Computed values

Ti4Al in Imma, no. 74 by r2SCAN => number of electrons in occupied 3d states per Ti atom 3.0, DOS-weighted average of E − EF over occupied Ti 3d states -1.23 eV, number of electrons in occupied 3p states per Al atom 2.7, DOS-weighted average of E − EF over occupied Al 3p states -2.29 eV
La5YIn6 in Immm, no. 71 by r2SCAN => dNN(Y–In) 3.26 Å, dNN(La–In) 3.35 Å
VO2 in Pbca, no. 61 by r2SCAN+U => Vzz at the V nucleus 3.09 ×10²¹ V/m², V-site field-gradient asymmetry parameter 0.32, absolute value of the nuclear quadrupole coupling constant of vanadium 3.89 MHz, max. NQR freq. (V) 0.825 MHz
Cu3Au3Al2 in Immm, no. 71 by r2SCAN => bare intraband plasma frequency ħω_p 7.65 eV, smallest eigenvalue of the unscreened plasma frequency tensor 6.99 eV, lowest plasmon frequency 13.03 eV, Q_LSP (−ε′/ε″) at 633 nm 1.8, solar absorptance αs (opaque) 24 %, T_vis of a 10 nm film 43 %
Sr2MnGaO5 in Fmmm, no. 69 by HSE06 => computed bandgap 2.95 eV
Sc2MgPd2Zn2 in C2/m by r2SCAN => bare intraband plasma frequency ħω_p 4.26 eV, smallest eigenvalue of the unscreened plasma frequency tensor 3.58 eV, lowest plasmon frequency 12.14 eV, Q_LSP (−ε′/ε″) at 633 nm 0.44, solar absorptance αs (opaque) 38 %, T_vis of a 10 nm film 33 %
La2EuS4 in I-42d, no. 122 by r2SCAN => me* 0.58 m_0
Cs3Bi3NpSe8 in R-3m, no. 166 by HSE06 => computed smallest direct gap 2.01 eV
ScZr4Rh in C2/m by r2SCAN => average Bader charge of Sc 1.35 e, average Bader charge of Zr 0.26 e, average Bader charge of Rh -2.40 e
AgAl6 in P-1 by r2SCAN => ε2 at 3 eV excluding the intraband (Drude) term 10, ε2 at 5 eV excluding the intraband (Drude) term 1.9
Ba6PTe2Br3 in C2/m by r2SCAN+rVV10 => cell volume per atom 38.2 Å³/atom
CuInSnSe4 in Imma, no. 74 by r2SCAN+rVV10 => bulk modulus B0 68 GPa